DFT results

DFT-PBE gives TaNb4C5 (P-6m2) a calculated band gap of 0.00 eV.

rSCAN gives NbTaO5 (P2/m) a calculated band gap of 2.24 eV.